With DFT-r2SCAN, we obtain for BaCoZnGa$_2$ (P4/mmm) a principal EFG component V$_{zz}$ at the Ga site of -16.8 ×10²¹ V/m², a η$_Q$(Ga) of 0.10, a Ga NQCC (absolute value) of 69.5 MHz and a highest zero-field quadrupole resonance frequency of the Ga nuclei of 34.8 MHz.
With DFT-r2SCAN, we obtain for La2NiSiN (P21/m) a principal EFG component V$_{zz}$ at the N site of -0.50 ×10²¹ V/m², a η$_Q$(N) of 0.81, a N NQCC (absolute value) of 0.245 MHz and a highest zero-field quadrupole resonance frequency of the N nuclei of 0.233 MHz.
With DFT-r2SCAN, we obtain for Ta4Ru5Al (P4/mmm) a principal EFG component V$_{zz}$ at the Al site of -0.80 ×10²¹ V/m², a η$_Q$(Al) of 0.00, an Al NQCC (absolute value) of 2.84 MHz and a highest zero-field quadrupole resonance frequency of the Al nuclei of 0.853 MHz.
Calculations on Pb$_3$GaCl$_7$ (C2/m) with r²SCAN+rVV10 yield a principal EFG component V$_{zz}$ at the Ga site of -3.90 ×10²¹ V/m², a η$_Q$(Ga) of 0.05, a Ga NQCC (absolute value) of 16.1 MHz and a highest zero-field quadrupole resonance frequency of the Ga nuclei of 8.06 MHz.